Calculated properties

C₁₄H₁₉IN₂ in P1̄ by r²SCAN+rVV10 → electron DOS effective mass 10 m0, effective density of states for electrons at T = 300 K 8.5e+20 cm^-3, ΔE to next CB 0.00 eV, effective mass of a hole (m*_h) 22 m0, hole DOS mass m_dh 13 m0, effective density of states in the valence band at 300 K 1.2e+21 cm^-3
AlH5C6OCl2 in P-1 by r²SCAN+rVV10 → electron DOS effective mass 3.1 m0, effective density of states for electrons at T = 300 K 1.4e+20 cm^-3, ΔE to next CB 0.53 eV, effective mass of a hole (m*_h) 2.4 m0, hole DOS mass m_dh 4.7 m0, effective density of states in the valence band at 300 K 2.6e+20 cm^-3
TiAg₂Fr₂Se₄ in C222 by r²SCAN+rVV10 → electron DOS effective mass 0.91 m0, effective density of states for electrons at T = 300 K 2.2e+19 cm^-3, ΔE to next CB 0.32 eV, effective mass of a hole (m*_h) 0.85 m0, hole DOS mass m_dh 2.1 m0, effective density of states in the valence band at 300 K 7.9e+19 cm^-3
FeNa₂Se₂ in Ibam by r²SCAN → electron DOS effective mass 7.0 m0, effective density of states for electrons at T = 300 K 4.6e+20 cm^-3, energy separation to the next conduction band of the same spin 0.01 eV, effective mass of a hole (m*_h) 7.1 m0, hole DOS mass m_dh 12 m0, effective density of states in the valence band at 300 K 1.1e+21 cm^-3